Calculated properties

## AgSSb (C2/m, #12), at 1.5 GPa
DFT-PBEsol results
lowest optical-branch frequency at the BZ center (negative for an imaginary mode): 32.23 cm⁻¹

## C5Nb2Si2Ti (P3m1, #156)
hybrid DFT (HSE06) results
lowest optical-branch frequency at the BZ center (negative for an imaginary mode): 58.33 cm⁻¹